Task: estimate the r²SCAN result for a neutral Se vacancy defect (site 8 of 8) in Cd$_5$Zn$_3$Se$_8$ in Cm (32-atom cell).
Answer: average outward displacement of the defect's nearest neighbors -0.289 Å and displacement d$_{max}$ of the most displaced host atom 0.598 Å

Task: estimate the r²SCAN+D3(BJ) result for a neutral S vacancy (site 3 of 7) in ZrSn3S7Se in Pm (36-atom cell).
Answer: average outward displacement of the defect's nearest neighbors 0.137 Å and displacement d$_{max}$ of the most displaced host atom 0.404 Å

Task: estimate the r²SCAN result for a neutral K vacancy defect in K$_3$WS$_4$ in I$\bar{4}$3m (32-atom cell).
Answer: average outward displacement of the defect's nearest neighbors -0.052 Å and displacement d$_{max}$ of the most displaced host atom 0.467 Å

Q: What does GGA-PBEsol give for a neutral Sn vacancy (site 5 of 8) in Sn8Ge2S9Se in P1 (40-atom cell)?
A: The average outward displacement of the defect's nearest neighbors is 0.049 Å and the displacement d$_{max}$ of the most displaced host atom is 0.238 Å.

Q: What does r²SCAN give for a neutral F vacancy defect in Cs$_2$TeO$_2$F$_4$ in C2/m (36-atom cell)?
A: The average outward displacement of the defect's nearest neighbors is -0.123 Å and the displacement d$_{max}$ of the most displaced host atom is 0.287 Å.

Task: estimate the r²SCAN+D3(BJ) result for a neutral Br-on-Te antisite in Sr2TeBr2 in R-3m (35-atom cell).
Answer: average outward displacement of the defect's nearest neighbors 0.059 Å and displacement d$_{max}$ of the most displaced host atom 0.082 Å

Task: estimate the HSE result for a neutral O vacancy defect (site 4 of 6) in RbMnO$_2$ in P$\bar{1}$ (24-atom cell) (remark: not the ground state; doubtful: the run may have ended in a false, metastable or unconverged electronic or spin state).
Answer: average outward displacement of the defect's nearest neighbors 0.043 Å and displacement d$_{max}$ of the most displaced host atom 0.139 Å

Q: What does r²SCAN give for a neutral Zr antisite on the Ba site (site 2 of 2) in Ba$_3$ZrTi$_2$O$_9$ in P$\bar{3}$m1 (30-atom cell) (remark: doubtful: the cell's symmetry or starting geometry may have kept it from a lower structure)?
A: The average outward displacement of the defect's nearest neighbors is -0.092 Å and the displacement d$_{max}$ of the most displaced host atom is 0.189 Å.

Task: estimate the HSE result for a neutral S antisite on the Se site (site 1 of 2) in Pb$_7$S$_4$Se$_3$ in C2/m (42-atom cell).
Answer: average outward displacement of the defect's nearest neighbors -0.059 Å and displacement d$_{max}$ of the most displaced host atom 0.060 Å

Q: What does r²SCAN give for a neutral Fe vacancy defect in K$_2$FeGeTe$_4$ in I$\bar{4}$2m (32-atom cell)?
A: The average outward displacement of the defect's nearest neighbors is 0.444 Å and the displacement d$_{max}$ of the most displaced host atom is 0.496 Å.

Task: estimate the r²SCAN result for a neutral Ti-on-Au antisite in TiAu2Sn in P4/mmm (32-atom cell).
Answer: average outward displacement of the defect's nearest neighbors -0.023 Å and displacement d$_{max}$ of the most displaced host atom 0.070 Å

Task: estimate the r²SCAN result for a neutral In vacancy (5-fold site) in CaPt2In7 in I4/mmm (30-atom cell).
Answer: average outward displacement of the defect's nearest neighbors 0.076 Å and displacement d$_{max}$ of the most displaced host atom 0.258 Å

Task: estimate the HSE result for a neutral Cs vacancy (5-fold site) in Cs3MnO3 in P1 (28-atom cell).
Answer: average outward displacement of the defect's nearest neighbors 0.235 Å and displacement d$_{max}$ of the most displaced host atom 0.667 Å

Task: estimate the r²SCAN result for a neutral As vacancy defect in NiZnAs in F$\bar{4}$3m (24-atom cell).
Answer: average outward displacement of the defect's nearest neighbors 0.116 Å and displacement d$_{max}$ of the most displaced host atom 0.116 Å

Task: estimate the r²SCAN result for a neutral Ge-on-Be antisite in BeAcGeH in P3m1 (36-atom cell).
Answer: average outward displacement of the defect's nearest neighbors 1.330 Å and displacement d$_{max}$ of the most displaced host atom 1.330 Å

Task: estimate the r²SCAN result for a neutral Ca-on-Se antisite (next to 6 La) in CaLa3Se4 in Pm-3m (32-atom cell).
Answer: average outward displacement of the defect's nearest neighbors 0.115 Å and displacement d$_{max}$ of the most displaced host atom 0.115 Å

Task: estimate the r²SCAN result for a neutral Si vacancy (site 1 of 3) in TiSi3O8 in Pmmm (36-atom cell).
Answer: average outward displacement of the defect's nearest neighbors 0.158 Å and displacement d$_{max}$ of the most displaced host atom 0.224 Å

Task: estimate the r²SCAN result for a neutral Ca-on-Mg antisite in CaMg2Cu2 in I4/mmm (25-atom cell).
Answer: average outward displacement of the defect's nearest neighbors 0.123 Å and displacement d$_{max}$ of the most displaced host atom 0.152 Å

Task: estimate the r²SCAN result for a neutral Rh antisite on the Te site (site 1 of 2) in La$_4$RhPtTe$_2$ in P2/m (32-atom cell).
Answer: average outward displacement of the defect's nearest neighbors -0.247 Å and displacement d$_{max}$ of the most displaced host atom 0.261 Å

Q: What does GGA-PBEsol give for a neutral Fe antisite on the Ge site in ThFe$_2$Ge$_2$ in I4/mmm (25-atom cell)?
A: The average outward displacement of the defect's nearest neighbors is -0.114 Å and the displacement d$_{max}$ of the most displaced host atom is 0.114 Å.

Q: What does r²SCAN give for a neutral Ti vacancy defect (15-fold site) in Ti$_5$Pt$_3$ in P6$_3$/mcm (32-atom cell)?
A: The average outward displacement of the defect's nearest neighbors is -0.011 Å and the displacement d$_{max}$ of the most displaced host atom is 0.086 Å.

Task: estimate the r²SCAN result for a neutral Ti vacancy defect (4-fold site) in Ti$_3$Ge$_2$ in P4/mbm (30-atom cell).
Answer: average outward displacement of the defect's nearest neighbors -0.057 Å and displacement d$_{max}$ of the most displaced host atom 0.217 Å

Task: estimate the r²SCAN result for a neutral Hf vacancy defect (6-fold site) in Hf$_2$Pd in Fd$\bar{3}$m (24-atom cell).
Answer: average outward displacement of the defect's nearest neighbors -0.059 Å and displacement d$_{max}$ of the most displaced host atom 0.078 Å

Task: estimate the r²SCAN result for a neutral O vacancy defect (site 1 of 2) in hexagonal BaFeO$_3$ (30-atom cell).
Answer: average outward displacement of the defect's nearest neighbors 0.124 Å and displacement d$_{max}$ of the most displaced host atom 0.147 Å

Q: What does r²SCAN give for a neutral Cu vacancy defect (next to 8 Al, 5 Cu and 1 Mn) in MnCu$_3$Al$_4$ in P4/mmm (32-atom cell)?
A: The average outward displacement of the defect's nearest neighbors is -0.051 Å and the displacement d$_{max}$ of the most displaced host atom is 0.118 Å.

Q: What does r²SCAN give for a neutral Ba vacancy defect in Ba$_2$SrTi$_3$O$_9$ in Cmm2 (30-atom cell)?
A: The average outward displacement of the defect's nearest neighbors is 0.044 Å and the displacement d$_{max}$ of the most displaced host atom is 0.110 Å.

Task: estimate the r²SCAN+D3(BJ) result for a neutral Ti vacancy defect (site 2 of 2) in Ti$_2$Mo$_2$SSe$_7$ in P3m1 (36-atom cell).
Answer: average outward displacement of the defect's nearest neighbors 0.455 Å and displacement d$_{max}$ of the most displaced host atom 1.154 Å

Task: estimate the r²SCAN result for a neutral Ti antisite on the Ta site (3-fold site) in Ti$_3$Ta$_3$C$_4$Si$_2$ in P$\bar{3}$m1 (48-atom cell).
Answer: average outward displacement of the defect's nearest neighbors -0.011 Å and displacement d$_{max}$ of the most displaced host atom 0.068 Å

Q: What does r²SCAN give for a neutral Pt vacancy defect (11-fold site) in LaPt$_5$Sb in P$\bar{1}$ (42-atom cell)?
A: The average outward displacement of the defect's nearest neighbors is -0.081 Å and the displacement d$_{max}$ of the most displaced host atom is 0.305 Å.

Q: What does r²SCAN give for a neutral Fe vacancy defect (site 3 of 4) in Fe$_7$Co in R$\bar{3}$m (32-atom cell)?
A: The average outward displacement of the defect's nearest neighbors is -0.109 Å and the displacement d$_{max}$ of the most displaced host atom is 0.117 Å.

Q: What does r²SCAN give for a neutral Ge antisite on the Si site (site 2 of 5) in Ge$_2$Si$_5$C in P3m1 (32-atom cell)?
A: The average outward displacement of the defect's nearest neighbors is 0.029 Å and the displacement d$_{max}$ of the most displaced host atom is 0.045 Å.

Q: What does GGA-PBEsol give for a neutral Pd vacancy in Fe6PtPd in P4/mmm (32-atom cell)?
A: The average outward displacement of the defect's nearest neighbors is -0.068 Å and the displacement d$_{max}$ of the most displaced host atom is 0.074 Å.